adsorbed SF4 on TMS-capped α-cristobalite SiO2(101), 2.4 O-TMS/nm² and 2.4 OH/nm² (molecular adsorption, coverage 0.61 nm⁻²) was studied in rev-vdW-DF2//r2SCAN+rVV10 (remark: not checked against measurements; distant slab atoms move, so it may depend on the cell's size; one of several forms of this termination; at best metastable, as a reacted form is lower in r2SCAN+rVV10), where its E_ad (negative values indicate attraction to the surface) equals -0.39 eV.